Simulation summary

[PBEsol (partly with r2SCAN force constants) + T-matrix and Boltzmann transport] 3C-SiC, interstitial Li atom, charge +1, no free-carrier scattering, 1e20 defects/cm³ (remark: the same calculation in r2SCAN missed its lab check on dopants that give free carriers; the defect's scattering is probably a little low): average phonon-defect scattering rate at 2 THz = 0.048 ns⁻¹, average phonon-defect scattering rate at 3 THz = 0.27 ns⁻¹, average phonon-defect scattering rate at 4 THz = 0.93 ns⁻¹, average phonon-defect scattering rate at 6 THz = 5.0 ns⁻¹, average phonon-defect scattering rate at 8 THz = 27 ns⁻¹, average phonon-defect scattering rate at 12 THz = 55 ns⁻¹